Simulation summary

Si_Ga (site 2 of 4) in AlGa4InP6 (space group Pmm2) (1 out of 8) was studied in BLYP+D3 (remark: doubtful: it includes the strain energy of another functional's geometry), where its substitution energy equals 1.4 eV.
Zr_Nb (6-fold site) in Nb2Ba2O7 (space group Cmc2_1) (1 out of 8) was studied in PET-OMat-S (machine-learned potential), where its substitution energy equals -0.6 eV.
Within MACE-MPA-0 (machine-learned potential), Mn_Fe in Rh6FeNb (space group P4/mmm) (1 out of 4) is found to have a substitution energy of -0.4 eV.
Within GGA-PBEsol, Cu_Cr in NiCrCaAs2 (space group I-4m2) (1 out of 5) is found to have a substitution energy of 0.1 eV.
Within MACE-MPA-0 (machine-learned potential), Tl_Ga (site 1 of 2) in Al2Ga3InAs6 (space group C2) (1 out of 12) is found to have a substitution energy of 1.1 eV.
Within GGA-PBEsol, Zr_Ti in Al8Mo2Ti (space group Cm) (1 out of 5) is found to have a substitution energy of 0.1 eV.
Al_Ga in GaPtV6 (space group Pm-3) (1 out of 4) was studied in PET-OMat-S (machine-learned potential), where its substitution energy equals 0.1 eV.
Within PET-OMAD-S (machine-learned potential), S_N (next to 4 In) in AlIn2NP2 (space group P1) (1 out of 4) is found to have a substitution energy of -1.5 eV.